Interstitial Fe in 3C-SiC (F-43m) (charge +2, no free-carrier scattering, 1e20 defects/cm³) was studied in HSE06 (partly with r²SCAN force constants) + T-matrix and Boltzmann transport (remark: the same calculation in r2SCAN missed its lab check on dopants that give free carriers; the defect's scattering is probably a little low; may not be converged in the phonon mesh), where its LTC at room temperature with a 20 nm boundary MFP equals 29.9 W/mK, its LTC at room temperature with a 100 nm boundary MFP equals 68.1 W/mK and its LTC at room temperature with a 1000 nm boundary MFP equals 129 W/mK.